Computed values

At the r²SCAN+rVV10 level, the reaction Ga(CH3)2* + H* → GaCH3* + CH4(g) (elimination from an adsorbed fragment; the group's CH3 leaves with the other site's H) at two bonded surface atoms (Ge-Ga(CH3)2 and Ge-H) on Ge(110) surface with all other surface sites capped by H (1.36 nm² surface cell) shows a TS distance between the C and H atoms that become bonded of 1.45 Å, a R(Ga-C) in the transition-state geometry, bond broken of 2.19 Å, a R(Ge-H) in the transition-state geometry, bond broken of 1.85 Å and a lower bound on the TS imaginary frequency of 1163 cm^-1. According to r²SCAN+rVV10, the reaction CH3* + H* → CH4(g) (recombinative desorption) at the two atoms of one dimer (C-CH3 and C-H) on diamond(001)-2x1, H-covered except at the site (1.01 nm² surface cell) (remark: the saddle covers only part of the step) has a TS distance between the C and H atoms that become bonded of 1.51 Å, a R(C-C) in the transition-state geometry, bond broken of 3.59 Å, a R(C-H) in the transition-state geometry, bond broken of 1.25 Å and a lower bound on the TS imaginary frequency of 1230 cm^-1.